Computed values

amorphous InGaZnO4 (a-InGaZnO4), Zn atom (bonded to 5 O; 3.85 Å from the defect) at an O vacancy (charge 0; the missing O was bonded to 3 In and 1 Ga; nearest metals Ga at 1.4 Å, In at 1.9 Å, In at 2.2 Å, In at 2.6 Å and Ga at 3.4 Å) / r2SCAN (remark: such values missed their lab check; a learned potential made the glass) / ⁶⁷Zn quadrupolar coupling constant C_Q -6.8 MHz / ηQ 0.52
amorphous indium-zinc oxide (1:1 In:Zn), Zn atom (bonded to 4 O; 2.40 Å from the defect) at an O vacancy (charge 0; the missing O was bonded to 1 In and 3 Zn; nearest metals In at 1.5 Å, Zn at 1.7 Å, Zn at 2.4 Å, Zn at 2.4 Å and In at 3.4 Å) / HSE06 on r²SCAN geometries (remark: such values missed their lab check; a learned potential made the glass) / ⁶⁷Zn quadrupolar coupling constant C_Q -16.1 MHz
amorphous In-Ga-Zn oxide (In:Ga:Zn = 1:1:4), Zn atom (bonded to 4 O; to 5 O without the defect; 2.64 Å from the defect) at an O vacancy (charge +2; the missing O was bonded to 1 In, 1 Ga and 2 Zn; nearest metals Ga at 2.0 Å, Zn at 2.1 Å, Zn at 2.6 Å, In at 2.7 Å and Zn at 3.2 Å) / LAK on r²SCAN geometries (remark: such values missed their lab check; a learned potential made the glass; includes a lasting rearrangement of the glass) / ⁶⁷Zn quadrupolar coupling constant C_Q -17.5 MHz
amorphous gallium-zinc oxide (1:5 Ga:Zn), Zn atom (bonded to 4 O; 2.68 Å from the defect) at an O vacancy (charge +2; the missing O was bonded to 4 Zn; nearest metals Zn at 2.4 Å, Zn at 2.5 Å, Zn at 2.5 Å, Zn at 2.7 Å and Zn at 3.6 Å) / LAK on r²SCAN geometries (remark: such values missed their lab check; a learned potential made the glass) / ⁶⁷Zn quadrupolar coupling constant C_Q 37.3 MHz
amorphous In-Zn oxide (In:Zn = 5:1), Zn atom (bonded to 4 O; 3.99 Å from the defect) at an O vacancy (charge +2; the missing O was bonded to 4 In; nearest metals In at 2.1 Å, In at 2.2 Å, In at 2.4 Å, In at 2.8 Å and In at 3.6 Å) / r2SCAN (remark: such values missed their lab check; a learned potential made the glass) / ⁶⁷Zn quadrupolar coupling constant C_Q -17.7 MHz / ηQ 0.09
amorphous 1:2:1 indium-gallium-zinc oxide, Zn atom (bonded to 5 O; 3.92 Å from the defect) at interstitial H (charge +1; as a hydroxyl; nearest metals Zn at 2.4 Å, Ga at 2.4 Å, In at 2.4 Å, Ga at 2.8 Å and In at 2.8 Å) / LAK on r²SCAN geometries (remark: such values missed their lab check; a learned potential made the glass) / ⁶⁷Zn quadrupolar coupling constant C_Q -17.0 MHz
amorphous 2:1:2 indium-gallium-zinc oxide, Zn atom (bonded to 4 O; 2.73 Å from the defect) at an O vacancy (charge +2; the missing O was bonded to 1 Ga and 3 Zn; nearest metals Ga at 1.8 Å, Zn at 2.0 Å, Zn at 2.2 Å, Zn at 2.7 Å and In at 3.6 Å) / r2SCAN (remark: such values missed their lab check; a learned potential made the glass) / ⁶⁷Zn quadrupolar coupling constant C_Q -21.0 MHz / ηQ 0.65
amorphous 5:1:6 indium-gallium-zinc oxide, Zn atom (bonded to 4 O; 3.07 Å from the defect) at an O vacancy holding one H (charge -1; as H on metal; the missing O was bonded to 2 In and 2 Zn; nearest metals Zn at 1.9 Å, In at 2.1 Å, In at 2.1 Å, Zn at 2.5 Å and In at 3.2 Å) / HSE06 on r²SCAN geometries (remark: such values missed their lab check; a learned potential made the glass; it may ionize in a larger cell; metals trap two of the electrons, and in HSE06 such forms are almost never as stable as charge +1) / ⁶⁷Zn quadrupolar coupling constant C_Q 9.8 MHz
amorphous Ga-Zn oxide (Ga:Zn = 2:1), Zn atom (bonded to 5 O; 3.73 Å from the defect) at an O vacancy holding one H (charge -1; as H on metal; the missing O was bonded to 2 Ga and 1 Zn; nearest metals Ga at 1.3 Å, Ga at 2.0 Å, Zn at 2.1 Å, Ga at 3.1 Å and Ga at 3.3 Å) / r2SCAN (remark: such values missed their lab check; a learned potential made the glass; metals trap two of the electrons, and in HSE06 such forms are almost never as stable as charge +1) / ⁶⁷Zn quadrupolar coupling constant C_Q 25.7 MHz / ηQ 0.49
amorphous 1:1:2 indium-gallium-zinc oxide, Zn atom (bonded to 4 O; 1.75 Å from the defect) at an O vacancy (charge +2; the missing O was bonded to 1 In, 1 Ga and 2 Zn; nearest metals Zn at 1.7 Å, In at 2.3 Å, Ga at 2.5 Å, Zn at 3.1 Å and Zn at 3.3 Å) / r2SCAN (remark: such values missed their lab check; a learned potential made the glass; includes a lasting rearrangement of the glass; the sign means little, as η is near 1) / ⁶⁷Zn quadrupolar coupling constant C_Q -18.8 MHz / ηQ 0.98
amorphous 3:1:2 indium-gallium-zinc oxide, Zn atom (bonded to 4 O at 1.90 to 2.07 Å), defect-free, quenched sample 6 / r2SCAN (remark: such values missed their lab check; a learned potential made the glass) / ⁶⁷Zn quadrupolar coupling constant C_Q 18.6 MHz / ηQ 0.80
amorphous 1:3:2 indium-gallium-zinc oxide, Zn atom (bonded to 4 O; 3.89 Å from the defect) at an O vacancy (charge 0; the missing O was bonded to 2 Ga and 1 Zn; nearest metals Ga at 1.6 Å, Ga at 1.7 Å, Zn at 1.8 Å, Ga at 3.7 Å and Zn at 3.9 Å) / r2SCAN (remark: such values missed their lab check; a learned potential made the glass) / ⁶⁷Zn quadrupolar coupling constant C_Q -13.2 MHz / ηQ 0.65